First-principles data

kyanite-type Al2GeO5 [P-1], temperature: 300 / Boltzmann equation in r²SCAN / average lattice thermal conductivity at 300 K from the Boltzmann transport equation with r2SCAN: 21.44 W/(m·K) / lattice thermal conductivity along the least conductive direction at 300 K (r2SCAN): 18.9 W/(m·K) / κ_L anisotropy (max/min) at 300 K from the r²SCAN phonon BTE: 1.28 / mean relative phonon linewidth at 300 K (BTE, r2SCAN): 0.80 % / relative coherence contribution to the lattice thermal conductivity at 300 K (BTE, r2SCAN): 2.95 %
Cr4Ga [R-3m], temperature: 300 / r2SCAN / four-phonon (4ph) share of scattering among the phonons responsible for heat transport at 300 K from the Peierls–Boltzmann equation in r2SCAN: 6.0 % / phonon mean free path at 50% cumulative lattice thermal conductivity at 300 K (BTE, r2SCAN): 42.2 nm
ScGaSi [Cmcm] / PBEsol / bulk elastic modulus: 90 GPa
chalcopyrite silver gallium ditelluride / r²SCAN+rVV10 / ρ_calc: 5.96 g/cc / decomposition energy (negative if stable): -25 meV/atom / cohesive energy (E_coh): 3.10 eV per atom; vs experimental value: density = 6.05 g/cm³ (chalcopyrite, X-ray), cohesive energy = 2.81 eV per atom (heat of atomization)